thorium tellurite (Th(TeO$_{3}$)$_{2}$) (space group P2$_{1}$/c, monoclinic) | r²SCAN | net magnetic moment μ: 0.00 Bohr magnetons per atom
Cs2K4SbP (space group R-3m) | r²SCAN+rVV10 | net magnetic moment μ: 0.00 Bohr magnetons per atom
silver nickelate (AgNiO$_{2}$) (space group C2/m, monoclinic) | r²SCAN+U | net magnetic moment μ: 0.25 Bohr magnetons per atom
CaGeF$_{6}$ (space group P4$_{2}$/mcm, tetragonal) | r²SCAN | net magnetic moment μ: 0.00 Bohr magnetons per atom
RuSeS (space group Pmn2$_{1}$, orthorhombic) | r²SCAN | net magnetic moment μ: 0.00 Bohr magnetons per atom
Zr$_{5}$As$_{2}$Te$_{4}$ (space group R-3m, rhombohedral) | r²SCAN+rVV10 | net magnetic moment μ: 0.00 Bohr magnetons per atom
Li$_{2}$Cd$_{2}$O$_{3}$ (space group C2/m, monoclinic) | r²SCAN | net magnetic moment μ: 0.00 Bohr magnetons per atom
Ca3Al2N4 (space group C2/c) | r²SCAN | net magnetic moment μ: 0.00 Bohr magnetons per atom
KOH·2H$_{2}$O (space group Amm2, orthorhombic) | r²SCAN+rVV10 | net magnetic moment μ: 0.00 Bohr magnetons per atom
BaAg$_{2}$SnS$_{4}$ (space group I-42m, tetragonal) | r²SCAN | net magnetic moment μ: 0.00 Bohr magnetons per atom
Cd2As2Te5 (space group C2) | r²SCAN | net magnetic moment μ: 0.00 Bohr magnetons per atom
LiGaGe-type lithium zinc antimonide | r²SCAN+rVV10 | net magnetic moment μ: 0.00 Bohr magnetons per atom
Cu$_{2}$SiSe$_{3}$ (space group Imm2, orthorhombic) | r²SCAN | net magnetic moment μ: 0.00 Bohr magnetons per atom
MnFeTe$_{2}$ (space group Pccm, orthorhombic) | r²SCAN+rVV10 | net magnetic moment μ: 0.00 Bohr magnetons per atom
Th$_{2}$TeSe$_{5}$ (space group Pm, monoclinic) | r²SCAN+rVV10 | net magnetic moment μ: 0.00 Bohr magnetons per atom
BaMg(SO4)2 (space group P-3) | r²SCAN | net magnetic moment μ: 0.00 Bohr magnetons per atom
K$_{2}$Ni$_{2}$F$_{9}$ (space group P1, triclinic) | r²SCAN+U | net magnetic moment μ: 0.08 Bohr magnetons per atom
Ta$_{6}$Co$_{7}$ (space group R-3m, rhombohedral) | PBE | net magnetic moment μ: 0.00 Bohr magnetons per atom
Rb$_{2}$Li$_{3}$Mn$_{3}$O$_{8}$ (space group P222, orthorhombic) | r²SCAN+U | net magnetic moment μ: 0.00 Bohr magnetons per atom
LiMnTe$_{2}$ (space group Pc, monoclinic) | r²SCAN | net magnetic moment μ: 0.00 Bohr magnetons per atom
RbInTe2 (space group I4/mcm) | r²SCAN | net magnetic moment μ: 0.00 Bohr magnetons per atom
K$_{2}$LaRu$_{2}$O$_{7}$ (space group I4/mmm, tetragonal) | r²SCAN | net magnetic moment μ: 0.00 Bohr magnetons per atom
CaY$_{2}$Te$_{2}$Se$_{2}$ (space group P2/m, monoclinic) | HSEsol | net magnetic moment μ: 0.00 Bohr magnetons per atom
Zn$_{2}$Al$_{3}$Hf$_{2}$N$_{7}$ (space group R3m, rhombohedral) | r²SCAN | net magnetic moment μ: 0.00 Bohr magnetons per atom
RbVBr3 (space group P63/mmc) | r²SCAN | net magnetic moment μ: 0.00 Bohr magnetons per atom
SbBrF$_{2}$ (space group I-4, tetragonal) | r²SCAN+D4 | net magnetic moment μ: 0.00 Bohr magnetons per atom
NaF2 (space group P-1) | r²SCAN+rVV10 | net magnetic moment μ: 0.00 Bohr magnetons per atom
Mn(OH)3·H2O (space group Pc) | r²SCAN+rVV10 | net magnetic moment μ: 0.00 Bohr magnetons per atom
hexagonal diamond Si (space group P63/mmc) | LAK | net magnetic moment μ: 0.00 Bohr magnetons per atom
CsCu$_{2}$F$_{7}$ (space group P2/c, monoclinic) | r²SCAN | net magnetic moment μ: 0.00 Bohr magnetons per atom
KPt$_{3}$Si (space group P4mm, tetragonal) | r²SCAN | net magnetic moment μ: 0.00 Bohr magnetons per atom
CdTi(BO$_{3}$)$_{2}$ (space group P6$_{3}$/m, hexagonal) | r²SCAN | net magnetic moment μ: 0.00 Bohr magnetons per atom